* monoclinic ZrO$_{2}$, complex of F replacing O and Y replacing Zr, +1 charge state, spin-1/2, at the O site with 3 Zr neighbors at an average distance of 2.09 Å, near-C1 symmetry: PBEsol on HSE06 geometries sum of F atomic spin populations 0.00 electrons, sum of O atomic spin populations 1.05 electrons, sum of Y atomic spin populations 0.00 electrons, sum of Zr atomic spin populations -0.05 electrons
* m-HfO$_{2}$, complex of F replacing O and Y replacing Hf, +1 charge state, spin-1/2, at the O site with 3 Hf neighbors at an average distance of 2.08 Å, near-C1 symmetry: DD-PBE0 on HSE06 geometries sum of F atomic spin populations 0.00 electrons, sum of Hf atomic spin populations -0.04 electrons, sum of O atomic spin populations 1.03 electrons, sum of Y atomic spin populations 0.00 electrons
* GaN, complex of F replacing N and Li replacing Ga, charge state +1, total spin 1/2, point group approx. Cs: HSE06 sum of F atomic spin populations 0.00 electrons, sum of Ga atomic spin populations -0.02 electrons, sum of Li atomic spin populations 0.03 electrons, sum of N atomic spin populations 0.99 electrons
* rutile SnO$_{2}$ [P4$_{2}$/mnm], complex of F replacing O and In replacing Sn, charge state +1, total spin 1/2, point group approx. Cs: DD-PBE0 on HSE06 geometries sum of F atomic spin populations 0.00 electrons, sum of In atomic spin populations -0.01 electrons, sum of O atomic spin populations 1.02 electrons, sum of Sn atomic spin populations -0.01 electrons
* zircon-type HfSiO$_{4}$, complex of F replacing O and Si on the Hf site, spin-1/2 center with charge +2 and roughly C1 symmetry: DD-PBE0 on HSE06 geometries sum of F atomic spin populations 0.00 electrons, sum of Hf atomic spin populations -0.01 electrons, sum of O atomic spin populations 1.03 electrons, sum of Si atomic spin populations -0.02 electrons
* zinc-blende Si$_{0.5}$Ge$_{0.5}$ [F$\bar{4}$3m], complex of the F interstitial and the O interstitial, spin-1/2 center in the ordered alloy, 0 charge state, symmetry close to Cs: DD-PBE0 on HSE06 geometries (remark: this charge is never the stable one; sensitive to the k-mesh) sum of F atomic spin populations 0.01 electrons, sum of Ge atomic spin populations 0.59 electrons, sum of O atomic spin populations 0.04 electrons, sum of Si atomic spin populations 0.36 electrons